LDA predicts that a neutral missing Ta atom (site 2 of 2) in Re1 S8 Ta2 W1 (Pmm2, No. 25) (24-atom host supercell) has a near-Fermi-level density of states (DOS, window half-width ≈ 0.4 eV) of 0.539 states/eV per atom.

revPBE predicts that Zr at the Ti position in Mo2 Ti1 (Fmmm, No. 69) (25% Zr doping) has a near-Fermi-level density of states (DOS, window half-width ≈ 0.4 eV) of 0.942 states/eV per atom.

PBE predicts that substitutional Hf in body-centered cubic gold (1 in every 32 substituted) has a near-Fermi-level density of states (DOS, window half-width ≈ 0.4 eV) of 0.250 states/eV per atom.

PBE gives Te at the Bi position in half-Heusler MgCuBi (F4̄3m, No. 216) (1 in every 8 substituted) a near-Fermi-level density of states (DOS, window half-width ≈ 0.4 eV) of 0.239 states/eV per atom.

r²SCAN+rVV10 gives Ta substituting for Nb in NbWS4 (P-6m2) (1 in 4) a near-Fermi-level density of states (DOS, window half-width ≈ 0.4 eV) of 0.337 states/eV per atom.

PBE+D3(BJ) predicts that S substituting for Se in Ta2Se (P4/nmm) (1 in 8) has a near-Fermi-level density of states (DOS, window half-width ≈ 0.4 eV) of 0.528 states/eV per atom.

GFN1-xTB (tight binding) predicts that As at the C position in C1 Si7 (Amm2, No. 38) (1 in every 4 substituted) has a near-Fermi-level density of states (DOS, window half-width ≈ 0.4 eV) of 0.147 states/eV per atom.

PBE predicts that As4 Au3 Pt1 Sr4 (P6₃/mmc, No. 194) (remark: doubtful) has a near-Fermi-level density of states (DOS, window half-width ≈ 0.4 eV) of 0.179 states/eV per atom and an energy relative to the composition-weighted average of SrPtAs and SrAuAs in their P63/mmc forms of -8.787 meV per atom.

PBEsol predicts that S substituting for P in ZrRuP (Pnma) (1 in 8) has a near-Fermi-level density of states (DOS, window half-width ≈ 0.4 eV) of 0.533 states/eV per atom.

rev-vdW-DF2 predicts that a neutral missing Nb atom (site 1 of 3) in Nb3 S4 Se4 Ta1 (P3m1, No. 156) (36-atom host supercell) (remark: doubtful) has a near-Fermi-level density of states (DOS, window half-width ≈ 0.4 eV) of 0.602 states/eV per atom.

PBE predicts that Zr at the Hf position in Hf1 N3 Ti2 (P3̄m1, No. 164) (1 in every 4 substituted) has a near-Fermi-level density of states (DOS, window half-width ≈ 0.4 eV) of 0.381 states/eV per atom.

r²SCAN predicts that TiNbO4 (Pc) has a near-Fermi-level density of states (DOS, window half-width ≈ 0.4 eV) of 0.514 states/eV per atom.

r²SCAN+D3(BJ) gives purple plague (AuAl₂) (Fm3̄m, No. 225) (remark: doubtful) a near-Fermi-level density of states (DOS, window half-width ≈ 0.4 eV) of 0.320 states/eV per atom.

AM05 predicts that the neutral C interstitial in Mo1 Si8 W3 (P2/m, No. 10) (24-atom host supercell) has a near-Fermi-level density of states (DOS, window half-width ≈ 0.4 eV) of 0.162 states/eV per atom.

AM05 gives the neutral H interstitial in Nb₂CAs MAX phase (32-atom host supercell) a near-Fermi-level density of states (DOS, window half-width ≈ 0.4 eV) of 0.355 states/eV per atom.

PBE gives IrCoCu2Al4 (Cmm2) a near-Fermi-level density of states (DOS, window half-width ≈ 0.4 eV) of 0.103 states/eV per atom.

AM05 predicts that LiPd2Sn (Fm-3m) has a near-Fermi-level density of states (DOS, window half-width ≈ 0.4 eV) of 0.409 states/eV per atom.

PBEsol gives Sb at the Si position in Mn2 Si2 Sm1 (I4/mmm, No. 139) (1 in every 10 substituted) (remark: doubtful) a near-Fermi-level density of states (DOS, window half-width ≈ 0.4 eV) of 1.757 states/eV per atom and a near-EF spin polarization of 58.02 %.

LDA gives Ga3 Li1 (Pm3̄m, No. 221) a near-Fermi-level density of states (DOS, window half-width ≈ 0.4 eV) of 0.305 states/eV per atom.

LAK predicts that Nb2CN (Imm2) has a near-Fermi-level density of states (DOS, window half-width ≈ 0.4 eV) of 0.492 states/eV per atom.

r²SCAN gives Bi at the Ta position in C1 N1 Ta1 Ti1 (R3m, No. 160) (1 in every 7 substituted) a near-Fermi-level density of states (DOS, window half-width ≈ 0.4 eV) of 0.304 states/eV per atom.

r²SCAN predicts that Hf5ZrN6 (C2/m) has a near-Fermi-level density of states (DOS, window half-width ≈ 0.4 eV) of 0.306 states/eV per atom.

PBE predicts that Al2 As1 Ga2 N3 (Pm, No. 6) has a near-Fermi-level density of states (DOS, window half-width ≈ 0.4 eV) of 0.061 states/eV per atom.

MS2 predicts that F substituting for O (next to 2 Re) in ReMoO6 (P4mm) (16.7% F) has a near-Fermi-level density of states (DOS, window half-width ≈ 0.4 eV) of 0.293 states/eV per atom.

PBEsol gives Pd at the Ni position in NiAl (nickel monoaluminide) (Cmmm, No. 65) (12.5% Pd doping, -2% biaxial strain in the (110) plane) a near-Fermi-level density of states (DOS, window half-width ≈ 0.4 eV) of 0.413 states/eV per atom.

PBE+D3(BJ) gives Hf1 Se1 Te1 (P3m1, No. 156) a near-Fermi-level density of states (DOS, window half-width ≈ 0.4 eV) of 0.217 states/eV per atom.

r²SCAN+D3(BJ) gives I at the Te position (site 2 of 6) in In1 Sb3 Te6 (R3m, No. 160) (1 in every 24 substituted) (remark: doubtful) a near-Fermi-level density of states (DOS, window half-width ≈ 0.4 eV) of 0.175 states/eV per atom.

PBE gives a neutral Co antisite on the Fe site in B2 CoFe (Pm3̄m, No. 221) (32-atom host supercell) a near-Fermi-level density of states (DOS, window half-width ≈ 0.4 eV) of 0.704 states/eV per atom, a near-EF spin polarization of -56.85 %, a total magnetic moment per cell of 72.16 Bohr magnetons and a largest local magnetic moment (spin contribution) of 2.839 Bohr magnetons.

r²SCAN predicts that Sn at the Al position (site 2 of 3) in Al6 Re1 (Cmcm, No. 63) (1 in every 24 substituted) has a near-Fermi-level density of states (DOS, window half-width ≈ 0.4 eV) of 0.245 states/eV per atom.

LDA predicts that a neutral Zr vacancy in ZrTiNbN3 (Imm2) (30-atom cell) has a near-Fermi-level density of states (DOS, window half-width ≈ 0.4 eV) of 0.367 states/eV per atom.

BLYP predicts that Te at the Se position (4-fold site) in Se4 Ti3 (P6₃/m, No. 176) (1 in every 16 substituted) has a near-Fermi-level density of states (DOS, window half-width ≈ 0.4 eV) of 0.613 states/eV per atom.

AM05 predicts that a neutral H interstitial in TaWN2 (Pmm2) (24-atom cell) has a near-Fermi-level density of states (DOS, window half-width ≈ 0.4 eV) of 0.384 states/eV per atom.